Calculated properties

| formula | symmetry | system | theory | mean binding energy of H in the voids [eV] | swelling on filling with H [%] | calculated band gap once filled with H [eV] |
|---|---|---|---|---|---|---|
| NaLiCdSnS4 | Pc, #7 | element: H | HSE06+D3 | -0.74 | 2.0 | 2.06 |